Computed values

SrVO3Cl (space group Pnma) by r2SCAN -> net spin moment 0.0 μB per atom
LiNbO3 (space group P-3) by HSE06 -> ΔEf -2.5 eV per atom [experimental value: LiNbO3 (R3c): formation enthalpy = -1338 kJ/mol]